Simulation summary

Ba4TeSe3 in #139 by r2SCAN+rVV10 → gap slope with pressure -48.9 meV/GPa, calculated gap slope with log volume 1.86 eV, calculated least direct gap slope with log volume 1.86 eV, hydrostatic bulk modulus 38.0 GPa